First-principles data

Task: estimate the transition-state theory on r2SCAN+rVV10 (no better than guessing on published processes) result for the initial uptake of MoCl5 after the inhibitor HCOOH (100 Pa; a layer with a one-molecule gap in each cell wherever it stays) on clean TiN(100) versus amorphous SiO<sub>2</sub> with a surface OH density of 4.1 per nm² (10 Pa precursor partial pressure) (remark: this method missed its lab check on sticking probabilities; first steps on ideal surfaces, not a film's selectivity; one patch of a glass that a learned potential made; the limits are for a further step that takes 1 s or no time; the slab has a lower form; this approach missed its lab check on selectivity; uptake on SiO2 may be too low; uptake on TiN(100) may be too high).
Answer: lower end of the estimated range of log10 of the TiN(100) versus SiO<sub>2</sub> uptake-rate ratio at 250 °C 8.5, lower end of the estimated range of log10 of the TiN(100) versus SiO<sub>2</sub> uptake-rate ratio at 400 °C 7.8, upper bound of the log10 uptake-rate ratio of TiN(100) to SiO<sub>2</sub> at 250 °C 11.8 and upper bound of the log10 uptake-rate ratio of TiN(100) to SiO<sub>2</sub> at 400 °C 10.3